DFT results

compound, symmetry, method, result
ZrRhIn5, P4/mmm, r2SCAN, resistivity–mean free path product along the worst axis 28.6 ×10⁻¹⁶ Ω m²
ScV2Ru3, P4/mmm, r2SCAN, resistivity–mean free path product along the worst axis 34.6 ×10⁻¹⁶ Ω m²; current spin polarization 5 %
YZr2Ti2, P4/mbm, r2SCAN, resistivity–mean free path product along the worst axis 42.8 ×10⁻¹⁶ Ω m²
Pt5GaSi, P4/mmm, r2SCAN, resistivity–mean free path product along the worst axis 14.5 ×10⁻¹⁶ Ω m²
CaPtInGa, Cmc21, r2SCAN, resistivity–mean free path product along the worst axis 19.7 ×10⁻¹⁶ Ω m²
YRhAl, Pnma, r2SCAN, resistivity–mean free path product along the worst axis 48.9 ×10⁻¹⁶ Ω m²
RhPtIn, P63/mmc, r2SCAN, resistivity–mean free path product along the worst axis 21.9 ×10⁻¹⁶ Ω m²
LaNi5Sn2, Immm, r2SCAN, resistivity–mean free path product along the worst axis 17.9 ×10⁻¹⁶ Ω m²
Ta4CTe5, C2/m, r2SCAN, resistivity–mean free path product along the worst axis 66.3 ×10⁻¹⁶ Ω m²
Y3Ru2Ir, P4/mmm, r2SCAN, resistivity–mean free path product along the worst axis 11.6 ×10⁻¹⁶ Ω m²
BaAu4Bi2, I4/mmm, r2SCAN+rVV10, resistivity–mean free path product along the worst axis 15.4 ×10⁻¹⁶ Ω m²
Zr3PtP, Cmcm, r2SCAN, resistivity–mean free path product along the worst axis 37.2 ×10⁻¹⁶ Ω m²